Simulation summary

| Formula | Method | Remark | Binding energy of the free neutral atom to the sheet (positive if bound) [eV] |
|---|---|---|---|
| arsenic ad-atom on a single freestanding sheet of 2H-phase MoS$_2$ | r²SCAN+rVV10 | the same atoms are lower as another defect; not checked against measurements | 0.48 |